{"compound": "amorphous SiO2 with 4.1 OH per nm²", "system": "reaction Mo(cht)(CO)3 → Mo(cht)(CO)2* + CO (Mo(cht)(CO)3 = tricarbonyl(cycloheptatriene)molybdenum) at a full inhibitor layer of bis(dimethylamino)dimethylsilane (bound by SiMe2(NMe2)2 + H* → SiC4H12N* + C2H7N; 2.1 per nm²), 1.45 nm² cell, gas at 10 Pa", "method": "transition-state theory on r²SCAN+rVV10", "remark": "not checked against measurements; an unconfirmed saddle; one patch of a glass that a learned potential made; other bonds change too; the slab has a lower form; with estimated vibrations", "log10 of the net turnover frequency in s⁻¹ at 150 °C, neglecting competing reactions": -19.4, "log10 of the net turnover frequency in s⁻¹ at 250 °C, neglecting competing reactions": -15.9, "log10 of the net turnover frequency in s⁻¹ at 350 °C, neglecting competing reactions": -13.5}